Simulation summary

Calculations on Sn4Sr2PbBaO12 in P4/mmm with PBEsol yield a volumetric mass density of 7.230 g/cm3, a ⟨d_NN⟩ of 2.205 Å, an a of 5.776 Å, a c lattice constant of 8.169 Å, a Ba–neighbour distance averaged over the 12 closest atoms of 2.914 Å and a Pb–neighbour distance averaged over the 12 closest atoms of 2.909 Å.